Simulation summary

Crystal	Symmetry	Theory	Incompressibility [GPa]
Cu3InO6	Cmmm, #65	r2SCAN+U	187
sodium hexafluoroarsenate	R-3, #148	r2SCAN+rVV10	20